Computed values

a coherent epitaxial Re layer on clean c-TaN(100) was studied in rev-vdW-DF2 (remark: the same calculation in r2SCAN+rVV10 missed its lab check on wetting; depends on the slab's thickness, as the crystal is unstable; includes a change of the substrate itself; a soft, vacancy-free slab, unlike the real crystal; the slab's layers can slide, which moves energies by 0.2 eV), where its per-atom energy of deposited monolayer 1 relative to the unstrained bulk metal (negative if the film wets the substrate) equals 1.80 eV, its first-monolayer wetting energy per unit area relative to the bulk metal (negative = wetting) equals 3.00 J m⁻² and its adsorption energy per atom of the first monolayer, free-atom reference (positive = exothermic) equals 6.28 eV. pseudomorphic Ir on Zr(0001) was studied in RPBE (remark: the same calculation in r2SCAN+rVV10 missed its lab check on wetting; the slab's magnetism may be an artefact), where its per-atom energy of deposited monolayer 1 relative to the unstrained bulk metal (negative if the film wets the substrate) equals -0.39 eV, its energy cost per atom of growing monolayer 2 from strain-free bulk metal equals 1.79 eV, its energy cost per atom of growing monolayer 3 from strain-free bulk metal equals 0.61 eV, its first-monolayer wetting energy per unit area relative to the bulk metal (negative = wetting) equals -0.69 J m⁻², its adsorption energy per atom of the first monolayer, free-atom reference (positive = exothermic) equals 6.92 eV and its energy per film atom to move the first monolayer from on top of the substrate to just below its top layer equals -0.43 eV. coherently strained Mo on Nb(110) was studied in r²SCAN+rVV10 (remark: this method missed its lab check on wetting), where its per-atom energy of deposited monolayer 1 relative to the unstrained bulk metal (negative if the film wets the substrate) equals 0.32 eV, its energy cost per atom of growing monolayer 2 from strain-free bulk metal equals 0.05 eV, its energy cost per atom of growing monolayer 3 from strain-free bulk metal equals 0.10 eV, its first-monolayer wetting energy per unit area relative to the bulk metal (negative = wetting) equals 0.67 J m⁻², its adsorption energy per atom of the first monolayer, free-atom reference (positive = exothermic) equals 5.66 eV and its energy per film atom to move the first monolayer from on top of the substrate to just below its top layer equals -0.38 eV. a coherent epitaxial Ni layer on clean c-TaN(100) was studied in rev-vdW-DF2 (remark: the same calculation in r2SCAN+rVV10 missed its lab check on wetting; depends on the slab's thickness, as the crystal is unstable; includes a change of the substrate itself; a soft, vacancy-free slab, unlike the real crystal; the slab's layers can slide, which moves energies by 0.2 eV), where its per-atom energy of deposited monolayer 1 relative to the unstrained bulk metal (negative if the film wets the substrate) equals 0.61 eV, its energy cost per atom of growing monolayer 2 from strain-free bulk metal equals -0.04 eV and its first-monolayer wetting energy per unit area relative to the bulk metal (negative = wetting) equals 1.01 J m⁻². Within DFT (PBEsol), coherently strained Ti on Al(111) (remark: the same calculation in r2SCAN+rVV10 missed its lab check on wetting) is found to have a per-atom energy of deposited monolayer 1 relative to the unstrained bulk metal (negative if the film wets the substrate) of 0.38 eV, an energy cost per atom of growing monolayer 2 from strain-free bulk metal of -0.08 eV, an energy cost per atom of growing monolayer 3 from strain-free bulk metal of 0.04 eV, a first-monolayer wetting energy per unit area relative to the bulk metal (negative = wetting) of 0.88 J m⁻², an adsorption energy per atom of the first monolayer, free-atom reference (positive = exothermic) of 5.44 eV and an energy per film atom to move the first monolayer from on top of the substrate to just below its top layer of -0.86 eV. coherently strained Pt on Fe(100) was studied in RPBE (remark: the same calculation in r2SCAN+rVV10 missed its lab check on wetting), where its per-atom energy of deposited monolayer 1 relative to the unstrained bulk metal (negative if the film wets the substrate) equals -0.74 eV, its energy cost per atom of growing monolayer 2 from strain-free bulk metal equals 0.18 eV, its energy cost per atom of growing monolayer 3 from strain-free bulk metal equals 0.03 eV, its first-monolayer wetting energy per unit area relative to the bulk metal (negative = wetting) equals -1.46 J m⁻², its adsorption energy per atom of the first monolayer, free-atom reference (positive = exothermic) equals 5.57 eV and its energy per film atom to move the first monolayer from on top of the substrate to just below its top layer equals 0.37 eV. pseudomorphic Al on V(100) was studied in r²SCAN+rVV10 (remark: this method missed its lab check on wetting; the slab's magnetism may be an artefact), where its per-atom energy of deposited monolayer 1 relative to the unstrained bulk metal (negative if the film wets the substrate) equals -1.17 eV, its energy cost per atom of growing monolayer 2 from strain-free bulk metal equals 0.15 eV, its energy cost per atom of growing monolayer 3 from strain-free bulk metal equals -0.02 eV, its first-monolayer wetting energy per unit area relative to the bulk metal (negative = wetting) equals -2.11 J m⁻², its adsorption energy per atom of the first monolayer, free-atom reference (positive = exothermic) equals 4.90 eV and its energy per film atom to move the first monolayer from on top of the substrate to just below its top layer equals 0.75 eV. Within rev-vdW-DF2, coherently strained W on V(110) (remark: the same calculation in r2SCAN+rVV10 missed its lab check on wetting) is found to have a per-atom energy of deposited monolayer 1 relative to the unstrained bulk metal (negative if the film wets the substrate) of 0.20 eV, an energy cost per atom of growing monolayer 2 from strain-free bulk metal of 0.34 eV, an energy cost per atom of growing monolayer 3 from strain-free bulk metal of 0.28 eV, a first-monolayer wetting energy per unit area relative to the bulk metal (negative = wetting) of 0.50 J m⁻², an adsorption energy per atom of the first monolayer, free-atom reference (positive = exothermic) of 8.54 eV and an energy per film atom to move the first monolayer from on top of the substrate to just below its top layer of -0.06 eV. Within RPBE, a coherent epitaxial Ru layer on clean TiN(100) (remark: the same calculation in r2SCAN+rVV10 missed its lab check on wetting) is found to have a per-atom energy of deposited monolayer 1 relative to the unstrained bulk metal (negative if the film wets the substrate) of 1.58 eV, an energy cost per atom of growing monolayer 2 from strain-free bulk metal of 0.00 eV, an energy cost per atom of growing monolayer 3 from strain-free bulk metal of 0.47 eV, a first-monolayer wetting energy per unit area relative to the bulk metal (negative = wetting) of 2.84 J m⁻² and an adsorption energy per atom of the first monolayer, free-atom reference (positive = exothermic) of 4.40 eV. coherently strained Mo on Ti(0001) was studied in DFT (PBEsol) (remark: the same calculation in r2SCAN+rVV10 missed its lab check on wetting; the slab's magnetism may be an artefact), where its per-atom energy of deposited monolayer 1 relative to the unstrained bulk metal (negative if the film wets the substrate) equals 0.46 eV, its energy cost per atom of growing monolayer 2 from strain-free bulk metal equals 0.20 eV, its energy cost per atom of growing monolayer 3 from strain-free bulk metal equals 0.36 eV, its first-monolayer wetting energy per unit area relative to the bulk metal (negative = wetting) equals 1.00 J m⁻², its adsorption energy per atom of the first monolayer, free-atom reference (positive = exothermic) equals 6.66 eV and its energy per film atom to move the first monolayer from on top of the substrate to just below its top layer equals -0.48 eV. Within rev-vdW-DF2, coherently strained Cu on W(110) (remark: the same calculation in r2SCAN+rVV10 missed its lab check on wetting) is found to have a per-atom energy of deposited monolayer 1 relative to the unstrained bulk metal (negative if the film wets the substrate) of -0.30 eV, an energy cost per atom of growing monolayer 2 from strain-free bulk metal of 0.07 eV, an energy cost per atom of growing monolayer 3 from strain-free bulk metal of 0.17 eV, a first-monolayer wetting energy per unit area relative to the bulk metal (negative = wetting) of -0.69 J m⁻², an adsorption energy per atom of the first monolayer, free-atom reference (positive = exothermic) of 3.90 eV and an energy per film atom to move the first monolayer from on top of the substrate to just below its top layer of 1.35 eV. Within rev-vdW-DF2, coherently strained Al on Mo(100) (remark: the same calculation in r2SCAN+rVV10 missed its lab check on wetting) is found to have a per-atom energy of deposited monolayer 1 relative to the unstrained bulk metal (negative if the film wets the substrate) of -1.67 eV, an energy cost per atom of growing monolayer 2 from strain-free bulk metal of 0.10 eV, an energy cost per atom of growing monolayer 3 from strain-free bulk metal of -0.18 eV, a first-monolayer wetting energy per unit area relative to the bulk metal (negative = wetting) of -2.70 J m⁻², an adsorption energy per atom of the first monolayer, free-atom reference (positive = exothermic) of 5.01 eV and an energy per film atom to move the first monolayer from on top of the substrate to just below its top layer of 1.92 eV. Within rev-vdW-DF2, pseudomorphic Cu on Au(111) (remark: the same calculation in r2SCAN+rVV10 missed its lab check on wetting) is found to have a per-atom energy of deposited monolayer 1 relative to the unstrained bulk metal (negative if the film wets the substrate) of 0.41 eV, an energy cost per atom of growing monolayer 2 from strain-free bulk metal of 0.14 eV, an energy cost per atom of growing monolayer 3 from strain-free bulk metal of 0.21 eV, a first-monolayer wetting energy per unit area relative to the bulk metal (negative = wetting) of 0.89 J m⁻², an adsorption energy per atom of the first monolayer, free-atom reference (positive = exothermic) of 3.19 eV and an energy per film atom to move the first monolayer from on top of the substrate to just below its top layer of -0.46 eV. Within r²SCAN+rVV10, coherently strained Ru on Au(110) (remark: this method missed its lab check on wetting) is found to have a per-atom energy of deposited monolayer 1 relative to the unstrained bulk metal (negative if the film wets the substrate) of 1.91 eV, an energy cost per atom of growing monolayer 2 from strain-free bulk metal of 0.67 eV, a first-monolayer wetting energy per unit area relative to the bulk metal (negative = wetting) of 2.57 J m⁻², an adsorption energy per atom of the first monolayer, free-atom reference (positive = exothermic) of 4.76 eV and an energy per film atom to move the first monolayer from on top of the substrate to just below its top layer of -0.53 eV. a coherent epitaxial Ru layer on clean MgO(100) was studied in DFT (PBEsol) (remark: the same calculation in r2SCAN+rVV10 missed its lab check on wetting; a layer relaxed to another structure in this method), where its per-atom energy of deposited monolayer 1 relative to the unstrained bulk metal (negative if the film wets the substrate) equals 3.49 eV, its energy cost per atom of growing monolayer 2 from strain-free bulk metal equals -0.64 eV, its first-monolayer wetting energy per unit area relative to the bulk metal (negative = wetting) equals 6.36 J m⁻² and its adsorption energy per atom of the first monolayer, free-atom reference (positive = exothermic) equals 4.28 eV. coherently strained Nb on Pt(111) was studied in r²SCAN+rVV10 (remark: this method missed its lab check on wetting; the slab's magnetism may be an artefact), where its per-atom energy of deposited monolayer 1 relative to the unstrained bulk metal (negative if the film wets the substrate) equals -0.17 eV, its energy cost per atom of growing monolayer 2 from strain-free bulk metal equals 0.04 eV, its energy cost per atom of growing monolayer 3 from strain-free bulk metal equals 0.27 eV, its first-monolayer wetting energy per unit area relative to the bulk metal (negative = wetting) equals -0.41 J m⁻², its adsorption energy per atom of the first monolayer, free-atom reference (positive = exothermic) equals 6.93 eV and its energy per film atom to move the first monolayer from on top of the substrate to just below its top layer equals -1.35 eV.